Calculated properties

r2SCAN+U gives the BaSrMnWO₆ (100) surface in F-43m (MnWO₄ termination above O, from the bulk band edges) an electron affinity of 2.91 eV.
RPA+ on HSE06's orbitals gives Mg interstitial migration in zincblende CdTe (q=+2) (remark: this method missed its lab check) a migration barrier (in all three dimensions) of 0.63 eV.
r2SCAN with HSE06 band edges predicts that the point defect La(Sr) in CaFe2O4-type SrY₂O₄ (remark: further charges may be stable) has a unpaired electrons (charge +1) of 0.00 and a unpaired electrons (charge 0) of 1.
r2SCAN+rVV10 predicts that CuSbS₂ in Pnma has an exfoliation energy of 46.4 meV/Å², an exfoliation energy of 132 meV/atom, a layer ionisation energy of 4.27 eV and a layer electron affinity of 3.67 eV.
hybrid DFT (HSE06) gives a (001)-oriented surface of gallium tantalum oxide GaTaO₄ in C2/m (O termination above O and GaO, from the bulk band edges) an ionization potential of 8.06 eV.
r2SCAN+rVV10 with HSE06 band edges predicts that interstitial H in RhTe6I3 in R-3c (in the growth that favours it most) has a formation energy with Fermi level at valence band top (charge +1) of 0.82 eV, a formation energy with Fermi level at valence band top (charge 0) of 1.84 eV and a formation energy with Fermi level at valence band top (charge -1) of 2.86 eV.
r2SCAN+rVV10 with HSE06 band edges predicts that the point defect Sb(Sn) in barium zinc tin sulfide BaZnSnS₄ in Fdd2 (16b site (0.11, 0.38, 0.75)) has an emission width at 300 K (hole capture at charge 0) of 0.47 eV.
r2SCAN with HSE06 band edges gives N vacancy in Ga3AlN4 in P-43m a unpaired electrons (charge +3) of 0.00, a unpaired electrons (charge +2) of 1, a unpaired electrons (charge +1) of 0.00, a unpaired electrons (charge 0) of 1 and a unpaired electrons (charge -1) of 0.00.
r2SCAN+rVV10 gives the (110) surface of La5ZnTe4 in I4/m (ending in LaTe over Te) a tensile surface stress averaged over directions of 0.7 N/m.
DFT (r2SCAN) predicts that the neutral point defect v(Sn) in Zn₂SnSiP₄ in I-4 (Sn-rich conditions) (remark: ends as P on Sn's site beside a vacancy of P) has a change of net moment of 0.0 μB.
hybrid DFT (HSE06) gives a B(C)-S(C) pair in 4H-SiC a binding energy (positive if they attract) (Fermi level at the valence band's top) of 0.31 eV, a binding energy (positive if they attract) (Fermi level at mid-gap) of 1.00 eV, a binding energy (positive if they attract) (Fermi level at the conduction band's bottom) of 0.34 eV and a binding energy (positive if they attract) (between neutral defects) of 2.81 eV.
r2SCAN+rVV10 with HSE06 band edges gives the point defect La(Hg) in HgGa₄As₄Se in R3m (growth conditions most conducive to defect formation) a formation energy with Fermi level in mid gap of 1.97 eV.
r2SCAN with HSE06 band edges predicts that the point defect v(Zn) in zinc phosphide Zn₇P₁₀ in Fdd2 (16b site (0.11, 0.29, 0.67)) (remark: further charges may be stable) has a unpaired electrons (charge -1) of 1 and a unpaired electrons (charge -2) of 0.00.
hybrid DFT (HSE06) predicts that N on O's site next to interstitial H in cubic Y2O3 in Ia-3 (remark: shallow levels aren't counted) has a lowest stable charge of -2 e.
r2SCAN+rVV10 with HSE06 band edges gives the point defect Be(Al) in magnesium aluminum selenide Mg₂Al₂Se₅ in P-3m1 (remark: further charges may be stable) a unpaired electrons (charge 0) of 1 and a unpaired electrons (charge -1) of 0.00.
r2SCAN with HSE06 band edges predicts that the point defect Li(Mg) in triclinic Mg₂B₂O₅ (2i Wyckoff site with reduced coordinates (0.27, 0.63, 0.9)) (remark: further charges may be stable) has a transition level above valence band (0/-1) of 1.90 eV and a transition level below conduction band (0/-1) of 5.28 eV.
r2SCAN with HSE06 band edges predicts that the point defect Al(Si) in ZrSiO₄ in I4₁/amd (remark: further charges may be stable) has a transition level above valence band (0/-1) of 1.03 eV and a transition level below conduction band (0/-1) of 5.42 eV.
r2SCAN with HSE06 band edges gives the point defect Eu(Cu) in copper titanium telluride Cu₂TiTe₃ in C2/m (4i Wyckoff site with reduced coordinates (0.29, 0, 0.57)) (remark: further charges may be stable) a unpaired electrons (charge +1) of 7 and a unpaired electrons (charge 0) of 8.
DFT (r2SCAN) gives the (100) surface of Ba3Zn5In2O11 in F-43m (ending in half a plane of Zn over Ba) a theoretical gap at face of 2.08 eV.
DFT (r2SCAN) predicts that the intermetallic Ta₃Mo₅ (011) surface in Immm (a half-occupied layer of Ta termination above Mo, Mo, Ta, Mo and Ta) has a work function of 4.21 eV.
hybrid DFT (HSE06) predicts that a random solid solution of La₀.₁₂₅Y₀.₈₇₅ScO₃ in Pnma has a theoretical band gap of 6.14 eV.
r2SCAN with HSE06 band edges gives the point defect Si(V) in bismuth zinc vanadium oxide BiZn₂VO₆ in P-1 (remark: further charges may be stable) an emission width at 300 K (electron capture at charge 0) of 0.54 eV.
r2SCAN with HSE06 band edges gives interstitial H in RbCu2VS4 in Ama2 a unpaired electrons (charge +1) of 0.00 and a unpaired electrons (charge 0) of 1.
r2SCAN+rVV10 with HSE06 band edges gives the point defect Sc(Sr) in strontium scandium phosphide Sr₃ScP₃ in P2₁/c (4e site, x = 0.31, y = 0.74, z = 0.79, in the growth limit that most favours the defect) (remark: further charges may be stable) a formation energy with Fermi level in mid gap of 0.64 eV.
hybrid DFT (HSE06) predicts that V on Mg's site in MgAl2O4 spinel in Fd-3m has an emission width at 300 K (hole capture at charge 0) of 0.82 eV.
r2SCAN+rVV10 predicts that KS₆Br in P-1 has a layer electron affinity of 3.51 eV, a layer thickness between outermost nuclei of 8.69 Å, a layer spacing in the crystal of 11.54 Å and a shortest contact between layers of 3.54 Å.
r2SCAN with HSE06 band edges predicts that the point defect Fe(Cd) in cadmium beryllium selenide CdBe₂Se₃ in Fdd2 (growth conditions most conducive to defect formation) has a formation energy with Fermi level at valence band top (charge +1) of -0.50 eV, a formation energy with Fermi level at valence band top (charge 0) of 0.21 eV and a formation energy with Fermi level at valence band top (charge -1) of 2.73 eV.
DFT (r2SCAN) predicts that a random solid solution of (Cu₀.₈₇₅Au₀.₁₂₅)₂O in Pn-3m has an energy of formation of -0.42 eV per atom.
DFT (r2SCAN) predicts that a (01-11)-oriented surface of barium gallium hydride BaGa₂H₂ in P-3m1 (H termination above Ga) has a work function of 3.39 eV.
r2SCAN+rVV10 gives the (0001) surface of TlTmS2 in R-3m (ending in half a plane of Tl over S) (remark: 4f levels left out) a tensile surface stress averaged over directions of 0.3 N/m.
r2SCAN with HSE06 band edges predicts that the point defect N(O) in HfAs₈O₁₈ in C2/c (8f lattice site located at 0.05, 0.46, 0.15) has an emission width at 300 K (electron capture at charge 0) of 0.75 eV.
DFT (r2SCAN) predicts that a (110)-oriented surface of molybdenum chromium silicide Mo₄CrSi₃ in I4/mcm (a half-occupied layer of Si termination above 2 Mo) has a tensile surface stress averaged over directions of 3.7 N/m.